DFT results

According to PET-MAD-S 1.6 (machine-learned potential), monoclinic ordered NbAs₀.₂₅P₀.₇₅ [C2] (+2.25% biaxial strain in (010), no Poisson relaxation) has a strain energy of 20.62 meV per atom and a mean biaxial stress (tension positive) of 8.656 GPa.
At the LDA level, rhombohedral ordered Ge₀.₇₅Si₀.₂₅ [R3m] (ε_biax = -0.75% in the (0001) plane) shows a strain energy of 1.482 meV per atom and a mean biaxial stress (tension positive) of -1.514 GPa.
At the PBEsol level, CuAu-ordered GaAs₀.₅P₀.₅ (ε_biax = +3% in the (001) plane) shows a strain energy of 14.25 meV per atom and a mean biaxial stress (tension positive) of 3.386 GPa.
At the PBEsol level, CaCo2O4 [Pnma] (-1% uniaxial strain along [100]) shows a strain energy of 0.913 meV per atom and a uniaxial stress σ (positive in tension) of -2.892 GPa.
At the r²SCAN level, tetragonal strontium aluminum tantalate [P4/mmm] (+1.5% biaxial strain in (110), no Poisson relaxation) shows a strain energy of 6.664 meV per atom and a mean biaxial stress (tension positive) of 6.090 GPa.
According to PBEsol, monoclinic Ge₂SiN₄ [Cc] (-4.5% biaxial strain in (010), no Poisson relaxation) (remark: doubtful) has a strain energy of 77.46 meV per atom.
At the MACE-MPA-0 (machine-learned potential) level, tetragonal CdZnSn₂Sb₄ [I4̄] (-2% uniaxial strain parallel to [100]) shows a strain energy of 0.875 meV per atom and a uniaxial stress σ (positive in tension) of -0.395 GPa.
At the MACE-MPA-0 (machine-learned potential) level, rhombohedral copper chromium disulfide [R3̄m] (-1% uniaxial strain parallel to [0001]) shows a strain energy of 1.275 meV per atom and a uniaxial stress σ (positive in tension) of -2.179 GPa.
According to PET-OMAD-S (machine-learned potential), TiO2 [P3221] (+0.8% biaxial strain in the (0001) plane) has a strain energy of 0.475 meV per atom and a mean biaxial stress (tension positive) of 0.492 GPa.
At the PBE+D4 level, orthorhombic Al₄PAs₂Sb [Pmm2] (+1.6% uniaxial strain parallel to [100]) shows a strain energy of 1.939 meV per atom and a uniaxial stress σ (positive in tension) of 1.622 GPa.
At the PBE level, 6H-zinc monosulfide [P6₃mc] (-3% uniaxial strain parallel to [0001]) shows a strain energy of 6.571 meV per atom and a uniaxial stress σ (positive in tension) of -3.466 GPa.
At the CHGNet 0.3.0 (machine-learned potential) level, cubic Ba₂SnPbO₆ [Fm3̄m] (+1.6% biaxial strain in (110), no Poisson relaxation) shows a strain energy of 6.033 meV per atom and a mean biaxial stress (tension positive) of 3.645 GPa.
According to PBEsol, monoclinic GaAl₅Sb₃As₃ [Pm] (+1.5% uniaxial strain parallel to [001]) has a strain energy of 1.862 meV per atom and a uniaxial stress σ (positive in tension) of 1.559 GPa.
At the PBE level, wurtzite InN [P63mc] (+0.5% biaxial strain in the (0001) plane) shows a strain energy of 0.466 meV per atom and a mean biaxial stress (tension positive) of 1.179 GPa.
At the PBEsol level, rhombohedral Au₂In₃Sb [R3m] (ε_biax = -0.75% in the (0001) plane) (remark: doubtful) shows a strain energy of 0.628 meV per atom.
At the PET-OMat-S (machine-learned potential) level, monoclinic ZnCdSi₂O₆ [Cm] (+1.5% biaxial strain in (010), no Poisson relaxation) shows a strain energy of 5.812 meV per atom and a mean biaxial stress (tension positive) of 5.981 GPa.
According to MACE-MPA-0 (machine-learned potential), rhombohedral HfTa₂MoC₄ [R3m] (uniaxially strained by +3% along [11̄00], zero transverse strain) has a strain energy of 17.51 meV per atom and a uniaxial stress σ (positive in tension) of 16.00 GPa.
At the PBEsol level, tetragonal Ga₄SbAs₂P [P4̄2m] (ε_biax = +3% in the (001) plane) shows a strain energy of 12.79 meV per atom and a mean biaxial stress (tension positive) of 2.811 GPa.
At the PBE level, Ba2ScTaO6 [Amm2] (-0.5% uniaxial strain along [010]) shows a strain energy of 0.284 meV per atom and a uniaxial stress σ (positive in tension) of -1.051 GPa.
At the rigid-ion Morse (force field) level, cubic ordered Mg₀.₇₅Zn₀.₂₅O [Pm3̄m] (ε_biax = -0.8% in the (001) plane) shows a strain energy of 1.274 meV per atom and a mean biaxial stress (tension positive) of -2.779 GPa.
According to MACE-MPA-0 (machine-learned potential), monoclinic W₄FeNiB₄ [C2/m] (ε_biax = -1.5% in the (100) plane) has a strain energy of 10.06 meV per atom and a mean biaxial stress (tension positive) of -10.48 GPa.
At the LDA level, monoclinic ordered Sb₂Se₁.₅Te₁.₅ [Pm] (-3% uniaxial strain parallel to [100]) shows a strain energy of 2.687 meV per atom and a uniaxial stress σ (positive in tension) of -0.953 GPa.
According to PET-OMat-S (machine-learned potential), monoclinic In₃Al₂GaP₃As₃ [Cm] (-2% uniaxial strain parallel to [001]) has a strain energy of 2.925 meV per atom and a uniaxial stress σ (positive in tension) of -1.856 GPa.
At the EAM (force field) level, MoCo2 [Fd-3m] (+0.75% uniaxial strain along [001]) shows a strain energy of 0.332 meV per atom and a uniaxial stress σ (positive in tension) of 1.093 GPa.